First-principles data

We ran GGA-PBEsol on Co1 Ir1 Ru2 Sc2 (C2/m) and found that its mixing energy relative to Sc2Ru3Ir and Sc2Co3Ir in the R-3m structure is -7.753 meV/atom, its polycrystalline Poisson's ratio ν (Hill average) is 0.349, its polycrystalline longitudinal elastic wave velocity vl is 5.494 km s⁻¹, its transverse acoustic velocity vT in polycrystalline form is 2.644 km s⁻¹ and its θD^el is 357.0 K.